Simulation summary

formula, symmetry, functional, remark, heat of formation [eV atom⁻¹]
AuTlI2Br2, C2/c, r2SCAN+rVV10, -, -0.61
Ba3Sr5Sn16, Pm, vdW-DF3-opt2, doubtful: it includes the strain energy of another functional's geometry, -0.56
MgTiIrGa, F-43m, DFT-LDA, -, -0.59
Mg4IrNiIn2, P-6m2, MACE-MPA-0 (machine-learned potential), -, -0.24
Ti3NbRu4, Pmmm, optPBE-vdW, -, -0.63
Ba2AgO3, Immm, GAM, -, -1.57
SrMgPt2Sn, I-4m2, SCAN, -, -1.00
AgCuAl2, I-4m2, HSE, doubtful: it includes the strain energy of another functional's geometry, -0.03
NaLi2Se8S, Imm2, MACE-MPA-0 (machine-learned potential), doubtful: it relaxed to a cell whose proportions differ from the given one's by over 8%, -0.36
Sc2RuAl, Fm-3m, r²SCAN, -, -0.58
CsCdP, P-6m2, PBEsol+D3(BJ), -, -0.34
Heusler MnFe2Ga, -, OFR2, not the ground state, -0.08
ScCo2Ag, P4/mmm, r²SCAN, -, 0.04
Mg4InGaAs2N8, Pm, r2SCAN+D3(BJ)-ATM, doubtful: it includes the strain energy of another functional's geometry, -0.62
Cr2Ge2STe3, R3m, SevenNet-0 (machine-learned potential), doubtful: it relaxed to a cell whose proportions differ from the given one's by over 8%, -0.16
WNb6Pd, I4/mmm, PET-MAD-S 1.6 (machine-learned potential), -, -0.04